First-principles data

| formula | symmetry | system | method | remark | result |
|---|---|---|---|---|---|
| ZrW2 | Fd-3m, No. 227 | neutral W on the Zr site (W_Zr), supercell size: 24 atoms | rev-vdW-DF2 | - | density of states within about 0.4 eV of the Fermi energy 0.488 states/eV per atom |
| HfTi4N5 | R-3m, No. 166 | neutral N vacancy (V_N) (site 1 of 3), supercell size: 40 atoms | DFT (r2SCAN) | - | density of states within about 0.4 eV of the Fermi energy 0.398 states/eV per atom |
| A15 Zr3Au | - | - | DFT (LDA) | - | density of states within about 0.4 eV of the Fermi energy 1.010 states/eV per atom |
| Cu2Sb | P4/nmm, No. 129 | - | RPBE | - | density of states within about 0.4 eV of the Fermi energy 0.282 states/eV per atom |
| WMoTe4 | - | Ta incorporated on the Mo sublattice (Ta_Mo) in a sheet, x_Ta = 25% | DFT-PBE | doubtful: the average over energy may be far from the value at the Fermi level itself, and can even change the other way | density of states within about 0.4 eV of the Fermi energy 0.285 states/eV per atom |
| Ni6AlSb | Pmm2, No. 25 | - | AM05 | - | density of states within about 0.4 eV of the Fermi energy 0.763 states/eV per atom |
| W2TiMoSe8 | Pmm2, No. 25 | - | PBE+rVV10L | - | density of states within about 0.4 eV of the Fermi energy 0.309 states/eV per atom |
| V2RhCoGe2 | Pmn21 | - | DFT-PBE | - | density of states within about 0.4 eV of the Fermi energy 0.932 states/eV per atom |
| TaWN2 | Pmm2 | - | DFT-PBE | - | density of states within about 0.4 eV of the Fermi energy 0.386 states/eV per atom |
| Hf2Ta3C5 | C2/m | neutral Ta vacancy (site 2 of 2), 30-atom cell | DFT-PBE | - | density of states within about 0.4 eV of the Fermi energy 0.217 states/eV per atom |
| Hf3Zr2CN4 | Cm | - | DFT-PBEsol | - | density of states within about 0.4 eV of the Fermi energy 0.279 states/eV per atom |
| Pd2Si | Fm-3m, No. 225 | - | DFT-PBE | doubtful: the average over energy may be far from the value at the Fermi level itself, and can even change the other way | density of states within about 0.4 eV of the Fermi energy 0.453 states/eV per atom |
| NbSn3S8 | P-3m1, No. 164 | - | r²SCAN+rVV10 | doubtful | density of states within about 0.4 eV of the Fermi energy 0.264 states/eV per atom |
| NiAl5 | P2/m, No. 10 | - | WC | - | density of states within about 0.4 eV of the Fermi energy 0.369 states/eV per atom |
| LaB4C2 | P4/mmm, No. 123 | neutral B on the C site (B_C), supercell size: 28 atoms | DFT (LDA) | - | density of states within about 0.4 eV of the Fermi energy 0.260 states/eV per atom |
| TaWS4 | P-3m1 | - | vdW-DF-C09 | - | density of states within about 0.4 eV of the Fermi energy 0.328 states/eV per atom |
| FeS | - | atomically thin sheet | DFT-PBE | - | density of states within about 0.4 eV of the Fermi energy 0.590 states/eV per atom |
| RuIrO4 | P-421m, No. 113 | - | DFT (r2SCAN) | - | density of states within about 0.4 eV of the Fermi energy 0.461 states/eV per atom |
| Fe2Co3Ni3 | P-4m2 | Li substituting for Ni (next to 4 Co, 4 Fe and 4 Ni), 16.7% Li | WC | - | density of states within about 0.4 eV of the Fermi energy 0.921 states/eV per atom; spin polarization ratio near the Fermi energy -36.86 %; M_tot per cell 22.21 μ_B; highest spin moment of any atom 2.684 μ_B |
| WMoGeSi3 | P4mm, No. 99 | neutral Si vacancy (V_Si) (next to 1 Ge, 1 Mo, 4 Si and 4 W), supercell size: 24 atoms | DFT (LDA) | - | density of states within about 0.4 eV of the Fermi energy 0.337 states/eV per atom |
| NiAl3 | Pnma, No. 62 | - | optB88-vdW | - | density of states within about 0.4 eV of the Fermi energy 0.279 states/eV per atom |
| Si2CGe | R3m, No. 160 | - | DFT (LDA) | - | density of states within about 0.4 eV of the Fermi energy 0.195 states/eV per atom |
| Hf5CP4 | I4/m, No. 87 | - | LAK | - | density of states within about 0.4 eV of the Fermi energy 0.320 states/eV per atom |
| CoNiAl2 | P4/mmm | Au substituting for Ni, 12.5% Au | vdW-DF-C09 | - | density of states within about 0.4 eV of the Fermi energy 0.512 states/eV per atom; spin polarization ratio near the Fermi energy 4.03 %; M_tot per cell 4.167 μ_B; highest spin moment of any atom 0.520 μ_B |
| HfTiSi4 | F222, No. 22 | neutral Hf vacancy (V_Hf), supercell size: 36 atoms | DFT-PBEsol | - | density of states within about 0.4 eV of the Fermi energy 0.403 states/eV per atom |
| Zr3WRu2Si3 | Amm2, No. 38 | - | DFT-PBE | - | density of states within about 0.4 eV of the Fermi energy 0.389 states/eV per atom |
| Pt3NiAl6 | P3m1, No. 156 | Hg incorporated on the Al sublattice (Hg_Al) (site 1 of 6), x_Hg = 16.7% | DFT-PBEsol | - | density of states within about 0.4 eV of the Fermi energy 0.289 states/eV per atom |
| Cu12AlZnBi2 | P-6m2, No. 187 | Pb incorporated on the Bi sublattice (Pb_Bi), x_Pb = 16.7% | DFT-PBEsol | - | density of states within about 0.4 eV of the Fermi energy 0.298 states/eV per atom |
| TaNbS2Se2 | P-6m2, No. 187 | - | DFT (LDA) | doubtful | density of states within about 0.4 eV of the Fermi energy 0.675 states/eV per atom |
| MoCoAl10 | R-3, No. 148 | - | DFT (LDA) | - | density of states within about 0.4 eV of the Fermi energy 0.453 states/eV per atom |
| α-Ti | - | Hf at a substitutional site (Hf_Ti), x_Hf = 2.78% | DFT-PBE | - | density of states within about 0.4 eV of the Fermi energy 1.185 states/eV per atom |
| CuAlSnO4 | Imma, No. 74 | N incorporated on the O sublattice (N_O) (2-fold site), x_N = 4.17% | DFT-PBE | doubtful | density of states within about 0.4 eV of the Fermi energy 0.243 states/eV per atom; spin polarization ratio near the Fermi energy -51.95 % |